Computed values

Within r2SCAN meta-GGA, monoclinic (P21/c) HfO2 with Ga on 9.38% of the cation sites and V on 9.38% of the cation sites (stress-free, one quasi-random Hf26Ga3V3O64 cell) (remark: not checked against measurements) is found to have a mean electronic dielectric constant of 4.81.
Within r2SCAN+rVV10, the etch step O3(g) → 3 O (each on 3 Ti) (O3 breaking its O-O bond) on TiN(111) with Ti termination, clean (A = 0.93 nm² per surface cell) (remark: its electronic state is in doubt; r2SCAN+rVV10's magnetism here may be an artefact) is found to have a zero-point contribution to the reaction energy, referenced to the separated reactants and taken to the product of 0.06 eV.
The reaction Si-H* + Ta(OEt)5 → Si-Ta(OEt)4* + EtOH (ligand exchange on a hydrogen-ended surface) on H/Si(100)-(2×1) with one H at each end of every dimer (lateral cell size 1.18 nm²) was studied in HSE06-D3(BJ)//r2SCAN+rVV10 with a ωB97M-V cluster correction (remark: not checked against measurements), where its energy change on reactant adsorption (adsorbed minus separated) equals -0.95 eV, its reaction energy from separated reactants to separated products equals 0.25 eV, its ΔE (separated reactants → adsorbed products, before desorption) equals -0.31 eV and its ΔE for desorption of the volatile product equals 0.56 eV.
Within harmonic transition-state theory on RPBE//rev-vdW-DF2, the surface reaction NbI5* + H* ⟶ NbI4* + HI* over Si-terminated NbSi2(10-12) with 9.8 nm⁻² of preadsorbed H (lateral cell area: 1.53 nm²) (remark: the surface itself rearranges; the layer rearranges into a higher form than its reference, and a lower one may exist; the barrier may be too high, as the path starts above the reactants' lowest state; may be too fast, as any rise to the separated fragments isn't counted) is found to have a lg(k_f/s⁻¹) at 200 °C, site-normalised, unit coverages of -3.2, a lg(k_f/s⁻¹) at 300 °C, site-normalised, unit coverages of -0.3 and a lg(k_f/s⁻¹) at 400 °C, site-normalised, unit coverages of 1.8.
A Cl atom (in Cl3Ti; bonded to Ti; one of 3 alike) of the adsorbed product of the step Si-H* + TiCl4 → Si-TiCl3* + HCl on H:Si0.5Ge0.5(100)-(2×1) with both atoms of every dimer singly H-terminated (coverage 0.82 × 10¹⁴ cm⁻²) was studied in HSE06 ΔSCF on r2SCAN+rVV10 geometries (remark: its lab check passed, but had no case like this; one random arrangement of the alloy; the product may have lower forms; less sure, as electrons probably drifted into a level that the hole pulls down), where its binding energy E_b of the chlorine 2p3/2 level with respect to the vacuum level of the surface without adsorbates (calibrated to one measured line) equals 203.90 eV.
The (Ga_Si–Li_i) defect complex in alpha-quartz SiO2 (No. 154) (minimum-energy configuration at every charge state) was studied in DD-r2SCAN (remark: not checked against measurements), where its Ω_rel at q = 0 equals 15.9 Å³, its slope of the defect formation energy versus biaxial strain in the (001) plane (tensile positive) for charge state 0 equals -85 meV/%, its lowest slope of formation energy vs. tensile strain among defect orientations, uniaxial stress along [100], charge 0 equals -50 meV/% and its rate of change of the formation energy with uniaxial-stress tensile strain along [100], q = 0, highest value over orientations equals -9 meV/%.
polar orthorhombic (Pca21) ZrO2 with La on 6.25% of the cation sites and Mo on 3.12% of the cation sites (stress-free, one quasi-random Zr29La2MoO64 cell, uniform polarization reversal with the polar and spacer layers swapping roles) was studied in r2SCAN+rVV10 (remark: this method missed its lab check; real films switch at far lower fields), where its intrinsic coercive field from the maximum slope of the switching path, forward equals 6.0 MV/cm and its intrinsic coercive field from max. dE/dP along the path, backward switching equals 6.7 MV/cm.
Within r2SCAN meta-GGA, the 13 O atoms (those within 4 Å of the defect) at interstitial H (charge -1; as H on metal; nearest metals Ga at 1.6 Å, Zn at 1.8 Å, Ga at 2.8 Å, Ga at 2.9 Å and Ga at 3.0 Å) in In-Ga-Zn oxide (amorphous, 1:4:1 metal atomic ratio) (remark: not checked against measurements; a learned potential made the glass; usually not the lowest form at this charge; without the cell's charged background, about 0.2 eV higher per unit of positive charge) is found to have a mean initial-state chemical shift in O 1s binding energy with respect to the same sites in the defect-free host of -0.25 eV.
Within rev-vdW-DF2//r2SCAN+rVV10, the etch reaction CrF3(s) + 2 Hacac(g) → CrF(acac)2(g) + 2 HF(g) of bulk crystalline CrF3 (R-3c) (remark: only r2SCAN+rVV10 has a lab check's verdict) is found to have an energy of the overall reaction per atom removed of 1.57 eV.
a-In-Ga-Zn-O (In:Ga:Zn = 3:1:2) containing an O_i defect (site hosting a peroxo group at defect charge 0, one O having Zn and In neighbors at 1.93 and 2.44 Å respectively, its partner three In at 2.27, 2.31 and 2.32 Å) was studied in HISS (remark: a learned potential made the glass; not checked against measurements, and a related check on crystals missed; one site in one model; includes a lasting rearrangement of the glass), where its (−2/0) defect level below the bottom of the conduction band equals 1.49 eV and its (−2/0) defect level above the top of the valence band equals 1.69 eV.
N on O's site in rutile SnO2 (P42/mnm) (net spin 0 μB at charge +5 and 1 μB at charge +4) was studied in DD-r2SCAN (remark: it has rearranged away from the named sites; the same atoms are lower as another defect; an unsure charge correction), where its (+4/+5) defect level above the top of the valence band equals 0.66 eV and its (+4/+5) defect level below the bottom of the conduction band equals 3.33 eV.
Within LAK ΔSCF on r2SCAN geometries, the O atom (of those within 4 Å) whose 1s level changes most at an O vacancy holding one H (charge -1; with two electrons trapped on metals) in amorphous indium gallium oxide with an atomic In:Ga ratio of 1:2 (remark: not checked against measurements; a learned potential made the glass; without the cell's charged background, about 0.2 eV higher per unit of positive charge; some sites may ionize in a larger cell; some sites aren't minima in HSE06; some sites include a lasting rearrangement of the glass; most sites are probably less stable than at charge +1) is found to have a chemical shift of the O 1s binding energy with respect to its average in the defect-free film, averaged over the 8 O atoms bound to 1 In and 2 Ga of -0.09 eV.
Within r2SCAN meta-GGA, Bi on Ti's site in rhombohedral BaTiO3 (R3m) is found to have a closest bismuth–oxygen distance, charge state +1 of 2.06 angstrom, a magnitude of the Bi displacement from its lattice site for defect charge +1 of 0.12 angstrom, a closest bismuth–oxygen distance, charge state -1 of 2.23 angstrom and a magnitude of the Bi displacement from its lattice site for defect charge -1 of 0.11 angstrom.
An ordered monolayer of the thiol C18H38S (R-SH → RS* + ½ H2, R = octadecyl) on clean Ta(110) single-crystal surface (4.35 molecules/nm², 1 per cell) was studied in BEEF-vdW on rev-vdW-DF2 geometries (remark: this kind of calculation missed its lab check; such changes were mostly too negative), where its work-function modification Δϕ due to the coating equals -2.35 eV.
An O atom (bonded to 1 In and 3 Zn; 3.35 Å from the defect) at an O vacancy with one H 2.1 Å away (charge -1; as H on metal; the missing O was bonded to 2 In and 2 Zn; the metals nearest to the vacant site are In at 1.4 Å, Zn at 2.2 Å, Zn at 2.6 Å, Zn at 2.7 Å and In at 2.7 Å) in In-Ga-Zn oxide (amorphous, 5:1:6 metal atomic ratio) was studied in r2SCAN meta-GGA (remark: not checked against measurements; a learned potential made the glass; the structure isn't a minimum in HSE06; it may ionize in a larger cell; metals trap two of the electrons, and in HSE06 such forms are almost never as stable as charge +1; without the cell's charged background, about 0.2 eV higher per unit of positive charge; with the core hole its sign may differ), where its initial-state contribution to the O 1s binding energy shift from the average over O atoms in the defect-free film equals 0.30 eV and its initial-state O 1s core-level binding energy shift relative to the same atom in the defect-free structure equals 0.01 eV.
nitrogen adatom on NH-precovered molybdenum (321) (12.6 × 10¹⁴ NH per cm²) (lateral cell area: 1.11 nm²) was studied in rev-vdW-DF2, where its closest N(ads)–Mo(surf) contact equals 2.02 angstrom.